| Formula | Case | Method | Remark | Voronoi spin population of the atom [electrons] |
|---|---|---|---|---|
| zincblende GaAs | Mg-vacancy pair (Mg_Ga–V_As), charge +1, spin 1/2, about C3v symmetry, nucleus: Ga with 4 As at 2.47 to 2.49 Å, 3.82 Å from the atom with the most spin, mean of 3 alike | r²SCAN on HSE06 geometries | this charge is never the stable one; not fully relaxed | 0.006 |